Calculated properties

| Formula | Space group | Theory | Remark | Magnetic moment [μB/atom] |
|---|---|---|---|---|
| Ba2 Fe1 Nb1 O6 | P4/mmm, #123 | DFT-LDA | not the ground state | 0.4 |
| RbTiSSe | Pmm2 | DFT (PBE) | - | 0.2 |